First-principles data

Within PET-OMat-S (machine-learned potential), orthorhombic RhLi2Cs2O4 (Immm) (+3% equibiaxial strain in (001)) is found to have a volume per atom of 17.4 Å3/atom.

Within rev-vdW-DF2, trigonal GaSnAgF6 (P3) is found to have a volume per atom of 13.7 Å3/atom.

Within r²SCAN, triclinic FeGa3La4O12 (P-1) is found to have a volume per atom of 11.9 Å3/atom.

Within PBEsol, Ca2Cu2ZnO2S2 (I4/mmm) is found to have a volume per atom of 14.2 Å3/atom.